Computed values

crystal	space group	functional	result
MnInCl3	C2/m	r2SCAN+U+rVV10	electron mass within layers 0.68 m_e; electron density of states mass 3.6 m_e; effective density of conduction states at 300 K 1.7e+20 per cm³; distance to the next conduction band of its spin 0.00 eV; hole mass 4.5 m_e; hole mass within layers 3.5 m_e
RbPuSn2F8	P2/m	r2SCAN+rVV10	electron mass within layers 23 m_e; electron density of states mass 10 m_e; effective density of conduction states at 300 K 8.3e+20 per cm³; distance to the next conduction band of its spin 0.30 eV; distance to the conduction bottom of the other spin 0.57 eV; hole density of states mass 22 m_e
Ge4SeS3	P-1	r2SCAN+rVV10	electron mass within layers 0.76 m_e; electron density of states mass 0.91 m_e; effective density of conduction states at 300 K 2.2e+19 per cm³; distance to the next conduction band 0.00 eV; hole mass 1.0 m_e; hole mass within layers 1.6 m_e
AgC4O2Br2	P21/c	r2SCAN+rVV10	electron mass within layers 1.6 m_e; electron density of states mass 1.5 m_e; effective density of conduction states at 300 K 4.6e+19 per cm³; distance to the next conduction band 0.18 eV; hole mass 1.5 m_e; hole mass within layers 1.0 m_e
RhTe2Br	C2/m	r2SCAN+rVV10	electron mass within layers 0.64 m_e; electron density of states mass 1.7 m_e; effective density of conduction states at 300 K 5.5e+19 per cm³; distance to the next conduction band 0.76 eV; hole mass 0.49 m_e; hole mass within layers 0.57 m_e
NiNCl2	C2/m	r2SCAN+U+rVV10	electron mass within layers 3.1 m_e; electron density of states mass 14 m_e; effective density of conduction states at 300 K 1.3e+21 per cm³; distance to the next conduction band of its spin 0.00 eV; distance to the conduction bottom of the other spin 2.16 eV; hole mass 2.4 m_e
YTeAt	Pmmn	r2SCAN+rVV10	electron mass within layers 0.61 m_e; electron density of states mass 1.4 m_e; effective density of conduction states at 300 K 4e+19 per cm³; distance to the next conduction band 0.00 eV; hole mass 0.52 m_e; hole mass within layers 0.36 m_e
C14H28CoNa2O20	P-1	r2SCAN+U+rVV10	electron mass within layers 36 m_e; electron density of states mass 9.1 m_e; effective density of conduction states at 300 K 6.9e+20 per cm³; distance to the next conduction band of its spin 0.73 eV; distance to the conduction bottom of the other spin 0.02 eV; hole mass 7.6 m_e
NH4CaBr3	P21	r2SCAN+rVV10	electron mass within layers 0.38 m_e; electron density of states mass 0.39 m_e; effective density of conduction states at 300 K 6.2e+18 per cm³; distance to the next conduction band 0.23 eV; hole mass 2.6 m_e; hole mass within layers 2.1 m_e
Cu2Se3O6	P-1	r2SCAN+rVV10	electron mass within layers 15 m_e; electron density of states mass 5.8 m_e; effective density of conduction states at 300 K 3.5e+20 per cm³; distance to the next conduction band of its spin 0.04 eV; hole mass 6.1 m_e; hole mass within layers 10 m_e
FeAlO2Cl2	Pmm2	r2SCAN+U+rVV10	electron mass within layers 1.8 m_e; electron density of states mass 8.4 m_e; effective density of conduction states at 300 K 6.1e+20 per cm³; distance to the next conduction band of its spin 0.47 eV; hole mass 1.4 m_e; hole mass within layers 0.95 m_e
LaVSe4	P-1	r2SCAN+rVV10	electron mass within layers 1.5 m_e; electron density of states mass 3.6 m_e; effective density of conduction states at 300 K 1.7e+20 per cm³; distance to the next conduction band 0.19 eV; hole mass 1.2 m_e; hole mass within layers 1.0 m_e